Computed values

Sc2MnIr2Sn in P-3m1 by r2SCAN => electronic density of states near the Fermi level (within about 0.2 eV) 0.353 states/eV per atom, DOS spin polarization near E_F 25.52 %, max. atomic spin moment m_s 4.117 Bohr magnetons
WReS3Te in P3m1, strained +2.25% in shear between [0001] and [1-100] by rVV10 => electronic density of states near the Fermi level (within about 0.2 eV) 0.396 states/eV per atom, E_strain 0.359 meV per atom, shear stress component 0.243 GPa
W2Cr3Mo in Amm2 by HSEsol => electronic density of states near the Fermi level (within about 0.2 eV) 0.427 states/eV per atom
LaYNiCu in Amm2 by PBEsol => electronic density of states near the Fermi level (within about 0.2 eV) 0.847 states/eV per atom, isotropic shear modulus μ (Hill approximation) 19.36 GPa, isotropic Young's modulus in the Voigt–Reuss–Hill (VRH) scheme 52.84 GPa, direction-averaged Drude plasma frequency 3.618 eV, mean ρ_0 × λ over crystal directions 13.47 10⁻¹⁶ Ω m², Poisson's ratio (Voigt–Reuss–Hill average) 0.365
HfRuIrGa in F-43m by TM => electronic density of states near the Fermi level (within about 0.2 eV) 0.079 states/eV per atom
TaPt6Sn in P4/mmm by HSE06 => electronic density of states near the Fermi level (within about 0.2 eV) 0.362 states/eV per atom
Cu3AsS4 in P-43m, [110] axis strained by +2%, remaining dimensions unchanged by LDA => electronic density of states near the Fermi level (within about 0.2 eV) 0.349 states/eV per atom
Ge3C in P3m1 by r2SCAN => electronic density of states near the Fermi level (within about 0.2 eV) 0.147 states/eV per atom, mean Fermi velocity ⟨v_F⟩ 4.293 10⁵ m/s
LuAuSi in P6_3/mmc by PBEsol (remark: doubtful) => electronic density of states near the Fermi level (within about 0.2 eV) 0.335 states/eV per atom
TiPd2 in I4/mmm, [100] axis strained by +3%, remaining dimensions unchanged by r2SCAN => electronic density of states near the Fermi level (within about 0.2 eV) 0.627 states/eV per atom, mean Fermi velocity ⟨v_F⟩ 3.328 10⁵ m/s, E_strain 6.214 meV per atom, tension-positive uniaxial stress 4.709 GPa
Hf3ZrCN3 in Pm-3m, (110) in-plane biaxial strain of +0.8% by HSE06 => electronic density of states near the Fermi level (within about 0.2 eV) 0.218 states/eV per atom, E_strain 2.772 meV per atom, average in-plane stress (tensile positive) 4.662 GPa
Ti4ZnInN2 in P-6m2, -2% axial strain in the [1-100] direction by AM05 => electronic density of states near the Fermi level (within about 0.2 eV) 0.482 states/eV per atom
LaPtIn3 in I4mm, (001) in-plane biaxial strain of -1% by HSE06 => electronic density of states near the Fermi level (within about 0.2 eV) 0.412 states/eV per atom, E_strain 0.643 meV per atom, average in-plane stress (tensile positive) -0.294 GPa
Cu2Al in Cmmm by HISS (remark: doubtful: it relaxed to a cell whose proportions differ from the given one's by over 8%) => electronic density of states near the Fermi level (within about 0.2 eV) 0.151 states/eV per atom
Hf3S2Se3Te in P3m1, (0001) in-plane biaxial strain of -0.8% by rVV10 => electronic density of states near the Fermi level (within about 0.2 eV) 0.203 states/eV per atom, E_strain 1.219 meV per atom, average in-plane stress (tensile positive) -0.901 GPa
PbSn2ZnTe4 in C2/m by r²SCAN+SOC => electronic density of states near the Fermi level (within about 0.2 eV) 0.140 states/eV per atom
TiTaCu in P4/nmm, at 6 GPa by HISS => electronic density of states near the Fermi level (within about 0.2 eV) 0.739 states/eV per atom
Y2RuPdZn in Imm2 by PBEsol => electronic density of states near the Fermi level (within about 0.2 eV) 0.551 states/eV per atom, isotropic shear modulus μ (Hill approximation) 35.94 GPa, isotropic Young's modulus in the Voigt–Reuss–Hill (VRH) scheme 97.18 GPa, Poisson's ratio (Voigt–Reuss–Hill average) 0.352, aggregate compressional wave velocity V_P 4.545 km s⁻¹, transverse sound velocity v_t of the polycrystalline aggregate 2.171 km s⁻¹
YCu2Al3 in P6/mmm, strained +1.5% in shear between [0001] and [11-20] by r2SCAN => electronic density of states near the Fermi level (within about 0.2 eV) 0.235 states/eV per atom, E_strain 1.012 meV per atom, shear stress component 1.310 GPa
FrLiCuPo2 in I-4m2 by PBEsol => electronic density of states near the Fermi level (within about 0.2 eV) 0.438 states/eV per atom, isotropic shear modulus μ (Hill approximation) 9.88 GPa, isotropic Young's modulus in the Voigt–Reuss–Hill (VRH) scheme 25.98 GPa, elastic constant C11 29.33 GPa, elastic constant C12 19.36 GPa, elastic constant C13 20.56 GPa
CaCu2GaGe in I4mm by r²SCAN+D3(BJ) => electronic density of states near the Fermi level (within about 0.2 eV) 0.385 states/eV per atom
MoGaO4 in Cmmm by HSE06 => electronic density of states near the Fermi level (within about 0.2 eV) 0.079 states/eV per atom, isotropic shear modulus μ (Hill approximation) 125.3 GPa, isotropic Young's modulus in the Voigt–Reuss–Hill (VRH) scheme 321.6 GPa, Poisson's ratio (Voigt–Reuss–Hill average) 0.283, aggregate compressional wave velocity V_P 8.201 km s⁻¹, transverse sound velocity v_t of the polycrystalline aggregate 4.514 km s⁻¹
Na2TiCrS4 in P2/m by r²SCAN+SOC (remark: doubtful) => electronic density of states near the Fermi level (within about 0.2 eV) 0.358 states/eV per atom
RhCu3Al4 in P4/mmm by SOGGA => electronic density of states near the Fermi level (within about 0.2 eV) 0.331 states/eV per atom